C2/m TaAs2(20-1) on Fm-3m ZrC(100) by r2SCAN+rVV10 → work of separation (WoS) 1.40 J/m², smallest cross-interface atomic separation 2.11 Å, Φ(TaAs₂) − Φ(ZrC) 1.33 eV
MgSc₂S₄(110) grown on ZrSe₃(001) by r2SCAN+rVV10 → work of separation (WoS) 0.268 J/m², smallest cross-interface atomic separation 3.04 Å, dipole potential step across the interface 0.418 eV
Cd₂HgO₃ (R-3m, #166) by r2SCAN meta-GGA → enthalpy of formation -0.98 eV/atom
Ni₂Si(100) grown on Li₃Sb(100) by r2SCAN+rVV10 → smallest cross-interface atomic separation 2.34 Å, dipole potential step across the interface 1.99 eV
Ba₂Nb₅O₉(001)/Ga₂Te₅(121) stack by r2SCAN+rVV10 with HSE06 band edges (remark: this method failed a lab check: a barrier's change between two metals on one substrate) → electron barrier height 0.423 eV, hole barrier height 1.07 eV
AlB₂(10-11) grown on Cu₂HgSiTe₄(001), lattice match 2 by r2SCAN+rVV10 → smallest cross-interface atomic separation 2.11 Å, dipole potential step across the interface 0.209 eV
I4/mcm Ba3SiO5(001) on F-43m BeSe(100), fit 2 by r2SCAN+rVV10 → dipole potential step across the interface -2.64 eV
a-HfSiO₄–Ba₃Nb interface by r2SCAN with HSE06 band edges (remark: a learned potential made the glass; doubtful) → hole barrier height 5.12 eV
SiO₂(001) [P4₁2₁2] on top of ScTaO₄(010) by r2SCAN+rVV10 with HSE06 band edges → ΔEv (SiO₂ relative to ScTaO₄) -0.480 eV, ΔEc (SiO₂ relative to ScTaO₄) 1.28 eV
Al(100) grown on ZrSe₃(001) by r2SCAN+rVV10 (remark: this method failed a lab check: work of separation) → work of separation (WoS) 0.777 J/m²
WSeS on WTeS by r2SCAN+rVV10 → binding energy Eb 17.7 meV/Å^2, d_int 3.42 Å, interlayer dipole step -0.0165 eV
YOI/SnS₂ van der Waals heterostructure by r2SCAN+rVV10 with HSE06 band edges → ΔEc (YOI relative to SnS₂) 2.51 eV
In0.25Al0.75As/In0.125Al0.875As on In0.25Al0.75As(001) by HSE06 + spin-orbit coupling → ΔEc (In₀.₁₂₅Al₀.₈₇₅As relative to In₀.₂₅Al₀.₇₅As) -0.0990 eV, ΔEv (In₀.₂₅Al₀.₇₅As relative to In₀.₁₂₅Al₀.₈₇₅As) 0.0378 eV, computed Eg(In₀.₂₅Al₀.₇₅As) 1.93 eV, computed Eg(In₀.₁₂₅Al₀.₈₇₅As) 1.87 eV
Au(100) grown on SnTe(100) by r2SCAN+rVV10 → smallest cross-interface atomic separation 2.73 Å, dipole potential step across the interface 0.865 eV
F-43m BN(111)A on Cmcm Ca3VN3(010), fit 4 by r2SCAN+rVV10 → work of separation (WoS) 1.78 J/m², smallest cross-interface atomic separation 1.55 Å, dipole potential step across the interface 0.601 eV
ZrRu(111)/Bi₂OS₂(001) stack by r2SCAN+rVV10 with HSE06 band edges (remark: this method failed a lab check: a barrier's change between two metals on one substrate) → hole barrier height 0.893 eV
(0 1 0)-oriented monoclinic double perovskite strontium yttrium niobate surface by r2SCAN meta-GGA → surface energy γ 1.20 J/m²
MgSe(100) on top of Li₃Sb(110) by r2SCAN+rVV10 with HSE06 band edges → ΔEv (MgSe relative to Li₃Sb) -1.63 eV, ΔEc (MgSe relative to Li₃Sb) -0.126 eV
CuAlS₂(110) grown on Cu₂O(110) by r2SCAN+rVV10 → smallest cross-interface atomic separation 1.79 Å
Fm-3m Cu(100) on Cmmm CdUO4(010) by r2SCAN+rVV10 with HSE06 band edges (remark: this method failed a lab check: a barrier's change between two metals on one substrate) → electron barrier height 0.794 eV, hole barrier height 2.71 eV
ZnSe(110) on top of SrTe(100) by r2SCAN+rVV10 with HSE06 band edges → ΔEv (ZnSe relative to SrTe) -0.658 eV, ΔEc (ZnSe relative to SrTe) -0.514 eV
C2/c Bi2Se3O10(11-1) on P42/mnm MgF2(100) by r2SCAN+rVV10 with HSE06 band edges → ΔEv (Bi₂Se₃O₁₀ relative to MgF₂) 2.87 eV, ΔEc (Bi₂Se₃O₁₀ relative to MgF₂) -2.07 eV
Cmc21 Ca3Ti2O7(100) on Cmc21 ZrGeTe4(010) by r2SCAN+rVV10 with HSE06 band edges → ΔEv (Ca₃Ti₂O₇ relative to ZrGeTe₄) -1.54 eV, ΔEc (Ca₃Ti₂O₇ relative to ZrGeTe₄) 1.85 eV
Fm-3m Au(111) on C2/c Ba2ZnO3(010) by r2SCAN+rVV10 → smallest cross-interface atomic separation 3.04 Å, dipole potential step across the interface 2.54 eV
hexagonal C(0001)/CaO₂H₂(0001) stack by r2SCAN+rVV10 with HSE06 band edges (remark: this method failed a lab check: a barrier's change between two metals on one substrate) → electron barrier height 4.36 eV, hole barrier height 1.78 eV
WB(001) grown on MoB(001) by r2SCAN+rVV10 → work of separation (WoS) 6.12 J/m², smallest cross-interface atomic separation 1.86 Å, Φ(WB) − Φ(MoB) -0.0180 eV
monolayer HfS2 on Pd(100) by r2SCAN+rVV10 → Wad (unrelaxed) 1.54 J/m², interlayer spacing at the contact 2.04 Å, contact work function 5.16 eV, vacuum level change (sheet-covered minus bare surface) 0.197 eV
Cu₁₅Si₄(110)/InGaP₂(112) [zincblende (110)] stack by r2SCAN+rVV10 with HSE06 band edges (remark: this method failed a lab check: a barrier's change between two metals on one substrate) → electron barrier height 0.989 eV, hole barrier height 0.791 eV
Pd(111) on top of LiYF₄(101) (scheelite structure) by r2SCAN+rVV10 with HSE06 band edges → electron barrier height 4.89 eV
AlSb(110) grown on Ga₂Se₃(010) by r2SCAN+rVV10 → work of separation (WoS) 0.537 J/m², smallest cross-interface atomic separation 2.46 Å, dipole potential step across the interface 0.00765 eV
LaRhO₃(001) grown on Ba₃V₂O₈(01-12) by r2SCAN+rVV10 → work of separation (WoS) 1.42 J/m², smallest cross-interface atomic separation 2.24 Å, dipole potential step across the interface 0.963 eV
P63/mmc Ti2AlC(0001) on Fm-3m NaI(100), fit 2 by r2SCAN+rVV10 (remark: this method failed a lab check: work of separation) → work of separation (WoS) 0.925 J/m²